Computed values

We ran binary-encounter-Bethe (BEB) theory on G0W0 levels//ωB97X-D3(BJ) on gaseous SnF4(NMe3) (name: tetrafluoro(trimethylamine)tin) (remark: not checked against measurements) and found that its kiz (Maxwellian, Te = 2 eV) is 9e-17 m³/s, its kiz (Maxwellian, Te = 3 eV) is 1.3e-15 m³/s, its kiz (Maxwellian, Te = 5 eV) is 1.3e-14 m³/s and its kiz (Maxwellian, Te = 10 eV) is 8.9e-14 m³/s.
We ran DFT (r2SCAN) on a substitutional C impurity at the Si site next to a substitutional Zr impurity at the Si site in α-quartz silica [#154] (in its lowest form at each charge) (remark: not checked against measurements) and found that its defect relaxation volume for q = 0 is -2.0 Å^3, its rate of change of formation energy with (001) in-plane biaxial tensile strain at charge 0 is 1 meV/%, its strain derivative of the defect formation energy for uniaxial stress along [100] (tensile strain positive), charge state 0, minimum over defect orientations is -45 meV/% and its strain sensitivity of the defect formation energy under [100] uniaxial tensile stress, signed maximum over orientations (q = 0) is 79 meV/%.
When an O atom (neighbours Ga at 1.84 Å (which has 4 O), Ga at 1.87 Å (4 O), Ga at 1.88 Å (4 O)) in gallium zinc oxide (amorphous, 2 Ga per 1 Zn) (defect-free, quenched sample 1, 1 eV broadening, energy scale calibrated to ZnO's measured peak) is calculated with LAK with a full core hole on r2SCAN geometries (remark: not checked against measurements; a learned potential made the glass), the O K-edge XANES peak height (absolute cross section, peak 1 of 3) is 1.34 Mb, the absolute height of the 2nd of 3 peaks in the oxygen K-edge absorption spectrum is 1.09 Mb and the O K-edge XANES peak cross-section (peak 3 of 3) is 0.45 Mb.
We ran r2SCAN ΔSCF on r2SCAN+rVV10 geometries on a surface Ir atom (bonded to H and 9 Ir, and to Si of the adsorbate; 0.1 Å above the adsorbate-free surface's top heavy atom; one of 2 alike) beside reacted SiH2(NMe2)2 (split into C4H12N2Si (on Ir) and 2 × H (on Ir)) on adsorbate-free Ir(111) (coverage 0.98 per nm²) (remark: its lab check passed, but had no case like this; other products may be lower) and found that its Ir 4f7/2 binding energy (referenced to the Fermi level, calibrated to one measured line) is 60.51 eV, its ΔBE(Ir 4f7/2) vs. the substrate peak is -0.30 eV, its initial-state Ir 4f7/2 chemical shift referenced to the substrate signal is -0.50 eV and its final-state term of ΔEB(Ir 4f7/2) relative to the substrate peak is 0.20 eV.
When the reaction Al(CH3CH(CH2)CH3)(hfac)* → Al(hfac)* + CH3CH(CH2)CH3* on Al/Cu-terminated η2-CuAl(001) (axes b < c < a) (hfac: hexafluoroacetylacetonate) is calculated with harmonic transition-state theory on RPBE//rev-vdW-DF2, the log10(k1/s⁻¹), forward step, T = 200 °C is -7.0, the log10(k1/s⁻¹), forward step, T = 300 °C is -3.5, the log10(k1/s⁻¹), forward step, T = 400 °C is -1.0 and the log10 of the backward rate constant in site⁻¹ s⁻¹ at 300 °C and unit coverages is 1.5.
We ran r2SCAN on r2SCAN+rVV10 geometries on the reaction Si-C + HBr → Si-Br + H-C of one molecule with one Si-C bond in hydrogenated amorphous SiC with 42 atomic percent hydrogen (simulated as Si40C44H60) (at one 1.88 Å bond picked as typical, with the attacked Si bonded to 3 C and 1 Si, and the leaving C to 2 H and 2 Si at angles of 101°, 113° and 116° to the bond) (remark: barely checked against measurements; the glass is a bond-switching model; other bonds change too; probably about 0.2 eV too low, to judge by coupled cluster on molecules; a higher saddle may lie on the way) and found that its energy of the transition state with respect to the separated reactants (free molecule and glass) is 2.51 eV and its barrier height from the molecule's lowest-energy configuration adjacent to the bond is 0.49 eV.
We ran DFT (r2SCAN) on a substitutional Al impurity at the Zr site next to a substitutional Si impurity at the Zr site in monoclinic zirconia [#14] (charge -1) and found that its net Bader charge of one oxygen atom located 0.9 Å from the centre of the defect is -1.56 e, its net Bader charge of one oxygen atom located 1.9 Å from the centre of the defect is -1.50 e, its net Bader charge of one oxygen atom located 2.2 Å from the centre of the defect is -1.44 e, its net Bader charge of one oxygen atom located 2.5 Å from the centre of the defect is -1.50 e, its net Bader charge of one oxygen atom located 2.6 Å from the centre of the defect is -1.45 e and its net Bader charge of one oxygen atom located 2.7 Å from the centre of the defect is -1.39 e.
We ran PBEsol ΔSCF on r2SCAN+rVV10 geometries on an N atom (in C2H10N3Si; bonded to 2 H and N) of the adsorbed product of the step N-SiH(NMe2)2* + N2H4 → N-SiH(NMe2)(NHNH2)* + HNMe2 (earlier: SiH(NMe2)3 binds at N-H and loses NMe2 as HNMe2) on β-Si3N4(0001) slab terminated by 6.0 NH2 and 6.0 NH per square nanometer of surface (coverage 0.67 per nm²) (remark: not checked against measurements; the product may have lower forms) and found that its N 1s CLS vs. the N site with 2 H and one N as bonded neighbors in gas-phase N2H4 is -2.26 eV.
When an O atom (bonded to 3 Al at 1.76 to 1.89 Å; 2.7 Å from the defect's centre; 2.4 Å into the amorphous Al2O3 from the interface) at an O vacancy (charge +2; 2.0 Å into the amorphous Al2O3 from the interface) in a stack of amorphous Al2O3 on amorphous InGaZnO4 is calculated with HSE06 ΔSCF (remark: atoms' shifts narrowly missed their lab check; one small model of the interface; includes a wider rearrangement of the stack), the O 1s core-level shift with respect to the mean binding energy in the interior of a-Al2O3 without the defect is -0.01 eV.
We ran PBEsol on rescaled r2SCAN geometries on Ar trapped at a vacancy of Si in TiSi2 [Fddd] (Ar next to 5 Ti and 9 Si, including the vacancy's formation, Ar taken from Ar gas, removed Si referred to the pure element) (remark: not checked against measurements) and found that its heat of solution without zero-point correction is 6.33 eV and its solution energy including r2SCAN zero-point energy is 6.37 eV.
We ran DFT (r2SCAN) on an O atom (bonded to 3 In; 2.89 Å from the defect) at an O vacancy (charge 0; the missing O was bonded to 3 In; nearest metals In at 1.3 Å, In at 1.7 Å, In at 3.4 Å, Zn at 3.5 Å and In at 3.5 Å) in amorphous In-Zn oxide (In:Zn = 2:1) (remark: such values missed their lab check; a learned potential made the glass; the structure isn't a minimum in HSE06; it may ionize in a larger cell; includes a lasting rearrangement of the glass) and found that its C_Q(¹⁷O) is 3.95 MHz and its asymmetry parameter of the nuclear quadrupole interaction is 0.64.
When the gas-phase reaction In(Me-amd)3 + H2O → In(OH)(Me-amd)2 + HMe-amd (Me-amd: N,N'-dimethylacetamidinato) is calculated with PBE0-D3(BJ) (remark: not checked against measurements), the ΔrS(298 K, 1 bar) is 53 J/(mol K).
When Pca2₁ ZrO2 with 12.5% Ce on the cation sites (clamped to the polar phase's (111) plane at +2% biaxial strain, in its own lowest orientation, one quasi-random Zr28Ce4O64 cell) is calculated with DFT (r2SCAN) (remark: not checked against measurements), the energy relative to the polar o-phase (Pca2_1) film is 0.0 meV per formula unit.
When Zn-substituted wurtzite BeO (41.7% cation-site substitution) (stress-free, one quasi-random Be28Zn20O48 cell, uniform polarization reversal through the layered hexagonal structure) is calculated with r2SCAN+rVV10, the Ps along c (ΔP/2) is 106.4 μC/cm², the average anion displacement during polarization switching, measured against the cations is 1.161 angstrom and the effective charge per anion over the polarisation reversal path is -1.98 e.
When gaseous iPr (name: isopropyl radical) is calculated with binary-encounter-Bethe (BEB) theory on G0W0 levels//ωB97X-D3(BJ) (remark: not checked against measurements), the kiz (Maxwellian, Te = 2 eV) is 3e-16 m³/s, the kiz (Maxwellian, Te = 3 eV) is 2e-15 m³/s, the kiz (Maxwellian, Te = 5 eV) is 1.2e-14 m³/s and the kiz (Maxwellian, Te = 10 eV) is 6.2e-14 m³/s.
We ran TASK on r2SCAN geometries on MgZnO2 (Pmc21) with Al on 12.5% of the Zn sites (2.6×10²¹ cm⁻³) (ordered alloy, periodic array of neutral dopants, at the undoped r2SCAN lattice, no spin-orbit coupling) (remark: the same calculation in HSE06 missed its lab check) and found that its Burstein–Moss shift ΔEBM (undoped host, rigid bands, same electron concentration) is 1.508 eV, its optical effective mass for the same electron doping modeled by a rigid Fermi-level shift in the undoped host is 0.599 m₀ and its unscreened plasma energy of the undoped host in the rigid-band approximation at the same electron concentration is 2.47 eV.